Within mBEEF, the Ta5Nb2Ni6 (10-11) surface (R-3m) (film thickness 12.5 Å) (remark: doubtful: it includes the strain energy of another functional's geometry) is found to have a surface energy of 2.73 J/m². Within LDA, a neutral C vacancy (site 1 of 2) in V8GaC4 (P-1) (26-atom cell) is found to have a density of states within about 0.4 eV of the Fermi level of 0.812 states/eV per atom. Within PBEsol, Ir substituting for Rh in CaYRh4Ge4 (Cmmm) (1 in 12) is found to have a substitution energy of 0.35 eV. Within PET-OMat-S (machine-learned potential), Pb substituting for Ga (PbGa) in Pt5GaP (P4/mmm) (sublattice concentration 1/4) is found to have a substitution energy of 1.64 eV. Mn2Fe3Ni2 (C2/m) was studied in PBEsol (remark: not the ground state; doubtful), where its shortest distance between two atoms equals 2.337 Å. The (110) surface of SnSSe (F-43m) (9.4 Å film) was studied in HSE06, where its mean distance to the nearest neighbour equals 2.489 Å, its distance between the film's outermost nuclei equals 7.795 Å and its shortest distance between two atoms equals 2.360 Å. CoPtNi2 (I-4m2) was studied in HSE06, where its largest spin moment on one atom equals 2.278 μB. Within PBEsol, the (110) surface of Ta2WMo (P4mm) (6.8 Å film) is found to have a work function of 4.75 eV. Within r²SCAN+SOC, the Sn2GeSi (10-10) surface (P-3m1) (H-passivated thin film, t = 14.6 Å) (remark: doubtful: it includes the strain energy of another functional's geometry) is found to have a surface energy relative to the bulk and H2 molecules of 0.041 J/m². Within r²SCAN+SOC, NbMoRuC (P-6m2) is found to have a density of states within about 0.4 eV of the Fermi level of 0.591 states/eV per atom. A (101)-cut slab of ZrRh5Al4 (around 9 Å in thickness, indices relative to the ordered structure's axes, outermost Al exchanged for In) was studied in HSEsol, where its work function equals 3.78 eV. A neutral Ga-site vacancy (VGa) (site 1 of 6) in Ga6P3As2Sb (Cm) (supercell size: 36 atoms, reference: pure elements) was studied in r2SCAN (remark: doubtful), where its formation energy equals 3.84 eV.